| Crystal | System | Functional | Length of the new Si-Si bond in the product [Å] |
|---|---|---|---|
| hydrogen-terminated Si(001)-2×1 surface with SB steps in the rebonded configuration | reaction SiCl4(g) + H* → SiCl3* + HCl(g) (exchange with a surface group; the two bonds swap partners) at a surface Si atom that is rebonded to a step, 4.73 nm² cell | r2SCAN+rVV10 | 2.32 |